Simulation summary

PbCsAs in #186 by AMSET without the carriers' screening of phonons (r2SCAN's bands fitted to HSE06's, with spin-orbit coupling) -> AMSET-calculated hole mobility μh at 600 K 63 cm²/Vs, S (AMSET, p = 10¹⁹ cm⁻³, T = 600 K) 282 μV/K, AMSET hole mobility along the second-best axis at 600 K 61 cm²/Vs, 1/τ_POP (holes, pure crystal, 600 K) 71.5 per ps, POP share of the total hole scattering rate at 600 K (pure crystal) 92 %, AMSET-predicted p-type electrical conductivity at a carrier density of 10¹⁹ cm⁻³ and T = 600 K 78 S/cm